Simulation summary

We ran DFT (r2SCAN) on germanium incorporated on the cobalt sublattice (Ge(Co)) in Heusler MnCo2Si (space group Fm-3m, no. 225) (1 in 16) and found that its a-axis lattice constant is 5.625 angstrom, its average nearest-neighbor distance at the 8-coordinate dopant site is 2.517 angstrom and its relative variation of the volume per atom is 2.228 %.
We ran DFT (r2SCAN) on antimony incorporated on the tin sublattice (Sb(Sn)) in tetragonal MgCo2Sn (space group P4/mmm, no. 123) (1 in 8) and found that its a-axis lattice constant is 4.170 angstrom, its cell length c is 3.180 angstrom, its average nearest-neighbor distance at the 14-coordinate dopant site is 2.787 angstrom and its relative variation of the volume per atom is -0.051 %.
When aluminum incorporated on the gallium sublattice (Al(Ga)) (site 2 of 3) in tetragonal InGa2As3 (space group P-4m2, no. 115) (1 in 8) is calculated with DFT (r2SCAN), the a-axis lattice constant is 4.103 angstrom, the cell length c is 17.53 angstrom, the average nearest-neighbor distance at the 4-coordinate dopant site is 2.475 angstrom and the relative variation of the volume per atom is 0.045 %.
We ran DFT (r2SCAN) on sulfur incorporated on the bromine sublattice (S(Br)) in orthorhombic Ba3InSe4Br (space group Fmmm, no. 69) (1 in 4) and found that its a-axis lattice constant is 12.35 angstrom, its b-axis lattice constant is 12.31 angstrom, its cell length c is 15.11 angstrom, its average nearest-neighbor distance at the 4-coordinate dopant site is 3.192 angstrom and its relative variation of the volume per atom is -0.346 %.
We ran DFT (r2SCAN) on cobalt incorporated on the manganese sublattice (Co(Mn)) in tetragonal Cs2MnF5 (space group P4/mmm, no. 123) (1 in 4) (remark: not the ground state) and found that its a-axis lattice constant is 6.457 angstrom, its cell length c is 4.144 angstrom and its relative variation of the volume per atom is -0.315 %.
We ran DFT (r2SCAN) on copper incorporated on the palladium sublattice (Cu(Pd)) in monoclinic Na2PdNiO4 (space group P2/m, no. 10) (25% Cu) and found that its a-axis lattice constant is 5.294 angstrom, its b-axis lattice constant is 3.014 angstrom, its cell length c is 5.512 angstrom, its average nearest-neighbor distance at the 6-coordinate dopant site is 2.035 angstrom and its relative variation of the volume per atom is -1.552 %.
We ran hybrid DFT (HSE06) on tellurium incorporated on the titanium sublattice (Te(Ti)) in LiNbO3-type magnesium titanium trioxide (space group R3c, no. 161) (1 in 8) and found that its a-axis lattice constant is 5.090 angstrom, its cell length c is 13.97 angstrom, its average nearest-neighbor distance at the 3-coordinate dopant site is 1.946 angstrom and its relative variation of the volume per atom is 3.175 %.
When nitrogen incorporated on the carbon sublattice (N(C)) in rhombohedral YAlCO (space group R-3m, no. 166) (1 in 8) is calculated with DFT (r2SCAN), the a-axis lattice constant is 3.438 angstrom, the cell length c is 30.94 angstrom, the average nearest-neighbor distance at the 3-coordinate dopant site is 2.067 angstrom and the relative variation of the volume per atom is -1.232 %.